Simulation summary

Task: estimate the r2SCAN, static, by perturbation theory result for LiAgSnS3 in Cc.
Answer: powder-averaged static SHG coefficient 19.73 pm/V and static SHG d_max (parallel polarizations) 32.34 pm/V

Q: What does r2SCAN, static, by perturbation theory give for SrBeSiO4 in I-4?
A: The powder-averaged static SHG coefficient is 0.88 pm/V and the static SHG d_max (parallel polarizations) is 1.20 pm/V.

Task: estimate the r2SCAN, static, by perturbation theory result for SrLuTcH6 in F-43m.
Answer: powder-averaged static SHG coefficient 18.07 pm/V and static SHG d_max (parallel polarizations) 24.69 pm/V

Task: estimate the r2SCAN, static, by perturbation theory result for BePO2N in Cc.
Answer: powder-averaged static SHG coefficient 0.71 pm/V and static SHG d_max (parallel polarizations) 1.18 pm/V

Task: estimate the r2SCAN, static, by perturbation theory result for Cs3TlAs4F16 in P1.
Answer: powder-averaged static SHG coefficient 0.85 pm/V and static SHG d_max (parallel polarizations) 1.62 pm/V

Q: What does r2SCAN, static, by perturbation theory give for CaICl in P3m1?
A: The powder-averaged static SHG coefficient is 2.36 pm/V and the static SHG d_max (parallel polarizations) is 3.56 pm/V.

Q: What does r2SCAN, static, by perturbation theory give for lead(II) selenite (PbSeO3) in R3m?
A: The powder-averaged static SHG coefficient is 1.40 pm/V and the static SHG d_max (parallel polarizations) is 2.19 pm/V.

Task: estimate the r2SCAN, static, by perturbation theory result for LaCOB (Ca4LaO(BO3)3) in Cm.
Answer: powder-averaged static SHG coefficient 1.43 pm/V and static SHG d_max (parallel polarizations) 2.16 pm/V

Task: estimate the r2SCAN, static, by perturbation theory result for Nb2Se3Cl4 in P1.
Answer: powder-averaged static SHG coefficient 8.70 pm/V and static SHG d_max (parallel polarizations) 14.62 pm/V

Q: What does r2SCAN, static, by perturbation theory give for boron nitride (BN) in P-6m2?
A: The powder-averaged static SHG coefficient is 9.00 pm/V and the static SHG d_max (parallel polarizations) is 13.04 pm/V.

Q: What does r2SCAN, static, by perturbation theory give for Li2CdSiS4 in Pmn21?
A: The powder-averaged static SHG coefficient is 3.77 pm/V and the static SHG d_max (parallel polarizations) is 7.16 pm/V.

Task: estimate the r2SCAN, static, by perturbation theory result for barium carbonate (BaCO3) in R3m.
Answer: powder-averaged static SHG coefficient 2.46 pm/V and static SHG d_max (parallel polarizations) 3.56 pm/V